Calculated properties

We ran r2SCAN+rVV10 on r2SCAN geometries on (111) cleavage through a layer of substitutional Zn on Al sites in Al (Fm-3m, no. 225) (3.63 Zn atoms/nm² (1 per 4 primitive surface cells), charge-neutral supercell, cleaved between atomic layers 2.30 Å apart) (remark: the same calculation in r2SCAN missed its lab check) and found that its change in relaxed cleavage energy per zinc atom (energy of segregation from the crystal to the cleaved surface, negative means embrittlement) is -0.07 eV and its change in relaxed work of separation ΔW_sep/W_sep,0 relative to the pure crystal is -1.8 %.